- Sr3B2N4 (space group I4/mmm): evGW0 theoretical bandgap 3.81 eV
- Zn8Au7Ag12Ir (space group R3m): r²SCAN formation energy -0.03 eV/atom
- rubidium copper trifluoride (RbCuF3) (space group Pm-3m): r²SCAN max. atomic moment 0.77 μB, μ0M 0.17 T, unsigned degree of spin polarisation at EF 100 %, energy change from FM to the most stable non-FM ordering 21.3 meV per magnetic atom
- CuCaP (0001) (space group P63/mmc): r2SCAN+rVV10 surface energy 1.39 J m-2
- OsV15B16 (space group Pm): r²SCAN formation energy -0.86 eV/atom
- Sn2TlMg2As5 (space group P1): r2SCAN+rVV10 density 5.15 g/cm3, decomposition energy ΔEd (compound minus competing phases) 42 meV/atom, cohesive energy 3.11 eV/atom
- Lu6YO12H3 (space group P-6): HSE theoretical bandgap 4.51 eV
- magnesium aluminium oxide (MgAl2O4) (space group I41/amd): r²SCAN modulus of elasticity in shear 121 GPa, elastic modulus (E) 300 GPa; vs lab value: MgAl2O4 (spinel, Fd-3m): shear modulus = 108.3 GPa (298 K), Young's modulus = 260 GPa (298 K)
- ZrSc4N4 (space group C2/m): r²SCAN net magnetization 0.00 μB/atom
- Al3O4F (space group Cmcm): PBE0 theoretical minimum direct energy gap 7.62 eV, density 3.36 g/cm3, decomposition energy ΔEd (compound minus competing phases) 110 meV/atom
- CO4SF2 (201) (space group P-421m): r2SCAN+rVV10 surface energy 0.12 J m-2
- Th2Co2In (space group P4/mbm): r²SCAN formation energy -0.27 eV/atom
- BiSn2Ga (112) (space group I-42d): RPBE surface energy 0.28 J m-2
- Zn2(NH2)F3 (space group P21): r²SCAN self-trapping energy EST of a hole 1.03 eV, hole polaron level depth (ε_pol − E_VBM) 2.42 eV
- Li2KSbTe4 (space group I-42m): HSE theoretical minimum direct energy gap 0.82 eV, theoretical band gap in the presence of spin-orbit coupling 0.81 eV
- Sn3PbRb8Te12 (space group C2), neutral Te vacancy defect: HSE06+D3 change in net spin moment caused by a single vacancy 0.00 μB
- U2CaSrO8 (space group P21/m): HSE theoretical bandgap 3.65 eV
- YZrPd2 (space group Amm2): derived from r2SCAN, and from the RPA on the lowest face (on RPBE's orbitals, with r2SCAN's relaxation) Gb/γs with b the interatomic spacing and γs from the RPA 5.2
- Ta14CsSi14N35 (space group P-6): r²SCAN formation energy -1.25 eV/atom
- ZnTlBO3 (space group P-1): r²SCAN relative area of the most exposed facet family in the Wulff construction 87 %, elongation of the Wulff polyhedron 1.49
- Fe5LaCaBa3O13 (space group P4/mmm): r2SCAN+U net magnetization 0.00 μB/atom
- Sr9Lu3ScGa2O18 (space group P-3c1): r²SCAN density 6.28 g/cm3, decomposition energy ΔEd (compound minus competing phases) 50 meV/atom, cohesive energy 5.84 eV/atom
- CuAgBaGeS4 (space group I-4): r2SCAN+rVV10 formation energy -0.94 eV/atom
- ReV2 (11-21) (space group P-3m1): r²SCAN surface energy 3.60 J m-2